With PBEsol ΔSCF on r2SCAN+rVV10 geometries, we obtain for a C atom (in a molecule with no bond to the surface; bonded to N and 2 C; C-N 1.36 Å, C-C 1.39 to 1.41 Å) of intact adsorbed benzotriazole on amorphous SiO₂ with 4.1 OH groups/nm² (surface coverage 0.69 nm⁻²) (remark: its lab check passed, but had no case like this; one small patch, and a learned potential made the glass; the surface is metastable, as it has a lower form) a C 1s core ionization energy (relative to the vacuum level of the surface with no adsorbate, calibrated using one experimental peak) of 291.58 eV.

With r2SCAN ΔSCF on r2SCAN+rVV10 geometries, we obtain for a C atom (in CH3; bonded to 3 H, and to 3 Mo of the surface) of reacted SiMe3(NMe2) (split into C4H12NSi (on Mo) and CH3 (on Mo)) on bare Mo(110) (coverage 0.89 per nm²) (remark: its lab check passed, but had no case like this; other products may be lower) a binding energy of the C 1s photoemission line (zero at the Fermi level, calibrated using one measured line) of 284.25 eV.

With RPBE ΔSCF on r2SCAN+rVV10 geometries, we obtain for a C atom (bonded to H, 2 C and Ru; one of 7 alike) of intact adsorbed Ru(EtCp)2 on (0001) face of ruthenium with 25% of its hcp hollows filled by oxygen in a 2×2 superstructure (surface coverage 0.99 nm⁻²) (remark: its lab check passed, but had no case like this; the hole is probably overscreened in this small cell) a binding energy of the C 1s photoemission line (zero at the Fermi level, calibrated using one measured line) of 284.73 eV.

Calculations on a C atom (bonded to 3 H and N; one of 4 alike) of intact adsorbed SiH2(NMe2)2 on bare Si(100), with buckled dimers (p(2×2)) (coverage 0.85 per nm²) with HSE06 ΔSCF on r2SCAN+rVV10 geometries (remark: its lab check passed, but had no case like this; partly dissociated, with a bond stretched by over 18%) yield a C 1s core ionization energy (relative to the vacuum level of the surface with no adsorbate, calibrated using one experimental peak) of 291.13 eV.